First-principles data

a dielectric-dependent hybrid + spin-orbit coupling run on junction between β-(AlxGa1−x)2O3 (x = 0.625) and β-Ga2O3, pseudomorphic on β-Ga2O3(010) finished: electron barrier from the first layer into the second = -1.270 eV, calculated first layer's gap = 6.367 eV, calculated second layer's gap = 5.041 eV
HSE06 + spin-orbit coupling run on CdS0.125Te0.875/Cd0.625Mg0.375Se0.125Te0.875 on CdTe(001) finished: electron barrier from the first layer into the second = 0.420 eV, hole barrier from the first layer into the second = 0.204 eV, calculated first layer's gap = 1.099 eV, calculated second layer's gap = 1.723 eV
a dielectric-dependent hybrid + spin-orbit coupling run on LaGa0.5Sc0.5O3/AgTa0.5Nb0.5O3 on LaGa0.5Sc0.5O3(001) (remark: this method failed a lab check: barrier for electrons) finished: electron barrier from the first layer into the second = -3.132 eV
HSE06 + spin-orbit coupling run on junction between GaAs1−xSbx (x = 0.0625) and AlAs1−xSbx (x = 0.125), pseudomorphic on GaAs(001) finished: electron barrier from the first layer into the second = 0.084 eV, hole barrier from the first layer into the second = 0.406 eV, calculated first layer's gap = 1.133 eV, calculated second layer's gap = 1.624 eV
HSE06 + spin-orbit coupling run on junction between In0.0625Al0.9375P0.9375Sb0.0625 and Ge, pseudomorphic on Ge(110) (remark: this method failed a lab check: barrier for electrons) finished: electron barrier from the first layer into the second = 0.173 eV
HSE06 + spin-orbit coupling run on junction between InP and In0.75Al0.125Ga0.125As, pseudomorphic on InP(001) finished: electron barrier from the first layer into the second = -0.296 eV, hole barrier from the first layer into the second = -0.444 eV, calculated first layer's gap = 1.384 eV, calculated second layer's gap = 0.644 eV
a dielectric-dependent hybrid + spin-orbit coupling run on junction between PbTixGe1−xO3 (x = 0.25) and KxAg1−xSbO3 (x = 0.5), pseudomorphic on PbTi0.25Ge0.75O3(001) (remark: this method failed a lab check: barrier for electrons) finished: electron barrier from the first layer into the second = -1.991 eV
HSE06 + spin-orbit coupling run on junction between Si1−xGex (x = 0.28125) and Si, pseudomorphic on Si(110) finished: electron barrier from the first layer into the second = -0.061 eV, hole barrier from the first layer into the second = 0.308 eV, calculated first layer's gap = 0.876 eV, calculated second layer's gap = 1.123 eV